Task: estimate the rev-vdW-DF2 result for MoH2(cyclo[CCHCHCHCH])Cp adsorbed on Mo(111).
Answer: d_min(Mo_ads-Mo_surf) 2.51 Å, minimum adsorbate–surface C–Mo distance 2.30 Å, minimum adsorbate–surface H–Mo distance 1.92 Å, longest C-C bond length in the adsorbate 1.49 Å, length of the longest Mo-C bond within the adsorbed species 2.45 Å and length of the longest Mo-H bond within the adsorbed species 1.99 Å

Task: estimate the rev-vdW-DF2 result for adsorbed MoO₂(NH₂)Cl₂ on β-phase Mo₂N(001) with a mixed Mo–N termination.
Answer: d_min(Mo_ads-Mo_surf) 2.73 Å, minimum adsorbate–surface Cl–Mo distance 2.42 Å, minimum adsorbate–surface N–Mo distance 2.12 Å, minimum adsorbate–surface O–Mo distance 1.93 Å, length of the longest Mo-Cl bond within the adsorbed species 2.63 Å and Mo–N bond length in the adsorbate 2.17 Å